monolayer WS2 on Nb2CS2 by r2SCAN+rVV10 => unrelaxed work of separation 0.323 J/m², spacing 3.26 Å, work function of the contact 5.78 eV, change of vacuum level on adding the sheet -0.212 eV